Calculated properties

compound; system; method; remark; net energy change of the relaxed slab plus any departed species at rest, relative to the pristine slab and the free projectile [eV]
pristine (-111) facet of m-HfO2; one impact of a neutral 35 eV Ar atom, incident along the normal, aimed at a point 0.1 Å from the middle of the widest gap between the top atoms, on a line that passes 0.30 Å from O 2.0 Å below the top and 1.78 Å from Hf 1.5 Å below the top, slab at 0 K; r2SCAN; "not checked against measurements; one trajectory, not a mean"; 2.73